Calculations on Na5Mg2Sb6 (P4mm) (no spin) with DFT-r2SCAN yield an average volume per atom of 28 Å3/atom.

Calculations on Rb2(NO2)I (Cm) with r²SCAN+rVV10 yield an average volume per atom of 30 Å3/atom.

With DFT-r2SCAN, we obtain for ordered Ga0.2Al0.8 (Cmcm) an average volume per atom of 16 Å3/atom.

Calculations on SrRh2O4 (P21/m) with DFT-r2SCAN yield an average volume per atom of 13 Å3/atom.